r²SCAN gives Ag on Si's site in β-Si3N4 (P63/m) (charge -3) (remark: such values missed their lab check) an initial-state N 1s binding-energy shift from the perfect crystal (mean over 2 atoms 2.1 Å from the defect's centre, the lower in value of 2 sorts there) of -3.27 eV, an initial-state N 1s binding-energy shift from the perfect crystal (one atom 2.1 Å from the defect's centre, the higher in value of 2 sorts there) of -3.21 eV, an initial-state N 1s binding-energy shift from the perfect crystal (one atom 2.2 Å from the defect's centre) of -3.37 eV, an initial-state N 1s binding-energy shift from the perfect crystal (one atom 3.1 Å from the defect's centre) of -1.36 eV, an initial-state N 1s binding-energy shift from the perfect crystal (one atom 3.2 Å from the defect's centre) of -1.48 eV and an initial-state N 1s binding-energy shift from the perfect crystal (one atom 3.4 Å from the defect's centre) of -1.37 eV.
RPBE ΔSCF on r²SCAN+rVV10 geometries gives a Cl atom (bonded to Al) of intact adsorbed AlCl3 on pristine (010) facet of Pnma NiSi (smallest lattice constant b) (surface coverage 0.89 nm⁻²) (remark: its lab check passed, but had no case like this; the thin slab distorts; the surface is metastable, as it has a lower form; a charge-transfer final state, so the main line may lie higher) a core-level Cl 2p3/2 binding energy (from the Fermi level, calibrated to one measured line) of 198.95 eV.
a collision-limit estimate on ωB97M-V//PBE0-D3(BJ) predicts that the gas-phase reaction As(OMe)3 → As(OMe)2 + OMe (remark: not checked against measurements) has a log10 of an upper bound on the high-pressure rate constant in s⁻¹ (200 °C) of -16.1, a log10 of an upper bound on the high-pressure rate constant in s⁻¹ (300 °C) of -10.0 and a log10 of an upper bound on the high-pressure rate constant in s⁻¹ (400 °C) of -5.7.
PBE0-D3(BJ)//ωB97X-D3(BJ) gives gaseous TiEtCl (name: chloro(ethyl)titanium) (remark: not checked against measurements; a ground state's spin is unsure) an adiabatic electron affinity (the anion is rearranged) of 0.72 eV and an anion vertical detachment energy (the anion is rearranged) of 0.98 eV.
r²SCAN+rVV10 gives the ligand transfer F* + BCl3 → Cl* + BFCl2, which hands Cl to a top Ga atom (originally bonded to 5 F) on five-coordinate site of GaF3(01-12) (cell area 2.01 nm²) (remark: this method missed its lab check on barriers; a lower path may exist; the saddle may be that of another motion) an activation barrier (from the adsorbed state) of 0.17 eV, a transition-state energy (relative to the separated reactants) of -0.99 eV and a reverse barrier (from the adsorbed products) of 0.09 eV.
r²SCAN+rVV10 predicts that a C atom (bonded to 2 H, O and C) of intact adsorbed BuOH on amorphous Al2O3 with 7.2 OH per nm² (coverage 0.90 per nm²) (remark: one small patch, and a learned potential made the glass; the surface is metastable, as it has a lower form) has a bond length C-H of 1.09 Å, a bond length C-O of 1.46 Å, a bond length C-C of 1.51 Å and a height above the adsorbate-free surface's top heavy atom of 0.9 Å.
r²SCAN+rVV10 gives the etch step (*Si)2(*SiF)SiF + HF(g) → (*Si)(*SiF)SiF2 + *SiH (HF breaking the Si-Si back bond; biaxially strained by +2%) on fluorine-passivated Si(100)-2×1 surface with one fluorine atom on each dimer atom (in-plane cell area of 1.23 nm²) a length of the new Si-F bond in the product of 1.59 Å and a length of the new Si-H bond in the product of 1.49 Å.
r²SCAN+rVV10 predicts that trimethylgallium (TMG) on pristine GaN(10-10) (molecular adsorbate, areal density 1.01 nm⁻²) (remark: at best metastable, as a reacted form is lower in r2SCAN+rVV10) has a shortest bond from adsorbate Ga to surface N of 2.09 Å and a largest change in Ga-C bond length on adsorption of 0.067 Å.
r²SCAN+rVV10 gives a polar Pca2_1 Hf0.5Zr0.5O2(001) slab between the Ti faces of two TiN(111) electrodes shorted together (8 cation planes thick, ordered alloy, rock-salt TiN strained to fit the film, abrupt single-domain model, polarization counted from cubic fluorite, with 1/6 O added for each outermost cation at its top interface, polarized toward the top interface, planes counted from the interface that the polarization points away from) (remark: not checked against measurements) a density of states at the Fermi level in cation plane 7 of 0.031 per eV per cation and a density of states at the Fermi level in cation plane 8 of 0.16 per eV per cation.
PBEsol predicts that the (430) cubic ruthenium aluminide surface (Pm-3m) (vicinal of (110), no reconstruction, lowest-energy step termination at mid-range μ in PBEsol, lowest CN = 8 (Al), Al step excess of +0.5 atoms per period over bulk and terrace contributions) (remark: not checked against measurements) has a surface energy (chemical potentials midway between the pure elements' limits) of 2.39 J/m².
HISS gives an O vacancy near the interface of SiO2 on both polar faces of 4H-SiC (depth 4.0 Å in a-SiO2 from interface 1, on Si-face 4H-SiC (0001), site with 2 Si bonds) (remark: one site in one model; one charge is only metastable; a nearby site is lower; a lower state of another sort isn't counted; the same calculation in HSE06 missed its lab check) a transition level above valence band of 4H-SiC (+2/+1) of -0.04 eV.
r²SCAN predicts that a Ga atom (bonded to 5 O; 3.77 Å from the defect) at an O vacancy holding one H (charge +1; as H on metal; the missing O was bonded to 1 In, 1 Ga and 2 Zn; nearest metals Ga at 1.7 Å, Zn at 2.1 Å, Zn at 2.3 Å, In at 2.8 Å and Ga at 3.5 Å) in amorphous indium gallium zinc oxide with an atomic ratio of In:Ga:Zn = 1:3:2 (remark: not checked against measurements; a learned potential made the glass; without the cell's charged background, about 0.2 eV higher per unit of positive charge; with the core hole its sign may differ) has an initial-state Ga 1s binding-energy shift (relative to its element's mean in the defect-free film) of 0.25 eV and an initial-state Ga 1s binding-energy shift (relative to the same atom without the defect) of 0.07 eV.
HSE06 gives a Si_Ga-V_Zn pair in monoclinic IGZO (P2/m) (Ga and Zn ordered in rows, charge 0, spin 1/2, about C1 symmetry, nucleus: O with 2 Ga at 1.87 to 2.18 Å and 2 Zn at 2.01 to 2.03 Å, 2.54 Å from the atom with the most spin) (remark: this charge is never the stable one) a principal ¹⁷O hyperfine value (smallest in size) of 0.68 MHz, a principal ¹⁷O hyperfine value (middle in size) of 0.90 MHz, a principal ¹⁷O hyperfine value (largest in size) of -39.5 MHz and a core-polarization part of the isotropic ¹⁷O hyperfine coupling of 11.1 MHz.
HSE06-D3(BJ)//r²SCAN+rVV10 gives the ligand transfer F* + TiCl4 → Cl* + TiFCl3, which hands Cl to a top Sn atom (originally bonded to 6 F) on SnF4(001) (1.65 nm² cell) (remark: not checked against measurements) an adsorption energy before reaction (negative if bound) of -0.40 eV, a reaction energy (from the separated reactants to the separated products) of -0.57 eV, a reaction energy (from the separated reactants to the adsorbed products, before desorption) of -1.08 eV and a desorption energy of the gaseous product of 0.51 eV.
transition-state theory on optB88-vdW//r²SCAN+rVV10 gives the reaction Ru(tmm)(CO)3 → Ru(tmm)(CO)2* + CO (Ru(tmm)(CO)3 = tricarbonyl(trimethylenemethane)ruthenium) at a full inhibitor layer of butanethiol (bound by BuSH + OH* → C4H9S* + H2O; 3.1 per nm²) on amorphous Ta2O5 film surface with an areal OH density of 4.7/nm² (cell footprint 1.27 nm², gas pressure set to 10 Pa) (remark: not checked against measurements; from a constrained structure, not a true saddle; one patch of a glass that a learned potential made; the slab has a lower form; with estimated vibrations) a log10 of the net rate per site in s⁻¹, ignoring competing reactions (150 °C) of -12.0, a log10 of the net rate per site in s⁻¹, ignoring competing reactions (250 °C) of -9.9 and a log10 of the net rate per site in s⁻¹, ignoring competing reactions (350 °C) of -8.4.
transition-state theory on r²SCAN+rVV10 gives one HF molecule in borophosphosilicate glass with three B and two P to 14 Si (modelled as Si28B6P4O75) (at one cell's bottleneck, in a ring of 8 Si, 2 B and 10 O atoms, centred 2.28 Å from the nearest atom of the undisturbed glass, closest contact H to O 1.49 Å) (remark: not checked against measurements; the glass is a bond-switching model; may hold only below about 10^1 Pa; for the intact gas, which may also react with the glass; uncertain by an order of magnitude or more; a real film may be far more permeable) a log10 of the permeability in mol/(m s Pa) (that cell's, dilute gas, 25 °C) of -18.9.